Calculations on the (001) surface of orthorhombic Ti4NbN5 in Immm (15.2 Å film) with PW91 (remark: doubtful: it includes the strain energy of another functional's geometry) yield a surface energy of 2.66 J/m2.
Calculations on In3Se2S in Cm with HSE06@PBE yield a calculated band gap of 0.99 eV.
Calculations on orthorhombic PtMo3Se8 in Pmm2 with vdW-DF yield a calculated band gap of 0.00 eV.
With r²SCAN+rVV10, we obtain for the (110) surface of tetragonal HfTaB2 in P4/mmm (7.0 Å film) a calculated band gap of 0.00 eV.
With LDA, we obtain for a sheet of TiSn3S7Se an ionization energy of 6.67 eV.
Calculations on a sheet of rhombohedral BiSbTe3 in R3m (1 layer) with PBE+D3(BJ) yield an ionization energy of 5.05 eV.
Calculations on the (100) surface of RhCuAl4 in I422 (12.1 Å film) with PBEsol (remark: doubtful: it includes the strain energy of another functional's geometry) yield a surface energy of 1.70 J/m2.
Calculations on a Ge-on-Si substitution (Ge_Si) in tetragonal CoSi2 in I4/mmm (under +1% of biaxial strain in the (001) plane, 1 in 16) with PBEsol yield a lattice constant a of 3.804 Å, a lattice constant c of 5.270 Å, a mean distance from the doped site to its 4 nearest neighbours of 2.341 Å and a change in volume per atom of 0.610 %.
Calculations on cubic Ca6N2BiSb in Fm-3m with PBE yield a bulk modulus of 56 GPa.
With r2SCAN, we obtain for an O-on-C substitution (O_C) in hexagonal Zr2TaC in P63/mmc (25% O) a lattice constant a of 3.206 Å, a lattice constant c of 15.46 Å, a mean distance from the doped site to its 6 nearest neighbours of 2.308 Å and a change in volume per atom of -0.907 %.
With AM05, we obtain for tetragonal HfZrN2 in P4/mmm a density of states within about 0.4 eV of the Fermi level of 0.315 states/eV per atom.
With PBEsol, we obtain for the (110) surface of B1 YN (6.9 Å film) a mean distance to the nearest neighbour of 2.219 Å, a distance between the film's outermost nuclei of 4.944 Å and a shortest distance between two atoms of 2.212 Å.